compound; space group; system; functional; conduction band minimum below the vacuum level [eV]
(11-20)-oriented LuAlO3 surface; R3c; d_slab = 7.9 Å; GGA-PBE; 2.6
(100)-oriented LaCuOSe surface; P4/nmm; d_slab = 6.0 Å; r2SCAN+D4; 2.1